Task: estimate the HSE06 on r²SCAN geometries result for a Zn atom (bonded to 4 O; 3.82 Å from the defect) at interstitial H (charge -1; as a hydroxyl; nearest metals Zn at 2.5 Å, Zn at 2.6 Å, In at 2.7 Å, In at 2.8 Å and In at 2.9 Å) in amorphous In-Zn oxide (In:Zn = 2:1) (remark: such values missed their lab check; a learned potential made the glass; metals trap two of the electrons, and in HSE06 such forms are almost never as stable as charge +1; includes a lasting rearrangement of the glass).
Answer: ⁶⁷Zn NQCC (C_Q) -24.4 MHz

Q: What does HSE06 on r²SCAN geometries give for a Zn atom (bonded to 4 O; 3.82 Å from the defect) at interstitial H (charge -1; as a hydroxyl; nearest metals Zn at 2.2 Å, Zn at 2.4 Å, Zn at 2.5 Å, In at 2.7 Å and In at 2.7 Å) in amorphous indium zinc oxide with an atomic In:Zn ratio of 1:2 (remark: such values missed their lab check; a learned potential made the glass; metals trap two of the electrons, and in HSE06 such forms are almost never as stable as charge +1; includes a lasting rearrangement of the glass; the sign means little, as η is near 1)?
A: The ⁶⁷Zn NQCC (C_Q) is 23.2 MHz.

Task: estimate the LAK on r²SCAN geometries result for a Zn atom (bonded to 4 O; 3.79 Å from the defect) at an O vacancy (charge +2; the missing O was bonded to 1 In and 3 Zn; nearest metals Zn at 2.2 Å, Zn at 2.2 Å, Zn at 2.3 Å, In at 2.4 Å and Zn at 3.0 Å) in amorphous InGaZnO_x (In/Ga/Zn molar ratio 1/3/6) (remark: such values missed their lab check; a learned potential made the glass; includes a lasting rearrangement of the glass).
Answer: ⁶⁷Zn NQCC (C_Q) 25.8 MHz

Q: What does HSE06 on r²SCAN geometries give for a Zn atom (bonded to 4 O and 1 H; to 5 O without the defect; 1.84 Å from the defect) at interstitial H (charge -1; as H on metal; nearest metals Ga at 1.7 Å, Zn at 1.8 Å, Ga at 2.8 Å, Ga at 3.0 Å and Ga at 3.1 Å) in amorphous InGaZnO_x (In/Ga/Zn molar ratio 1/4/1) (remark: such values missed their lab check; a learned potential made the glass; usually not the lowest form at this charge)?
A: The ⁶⁷Zn NQCC (C_Q) is -27.5 MHz.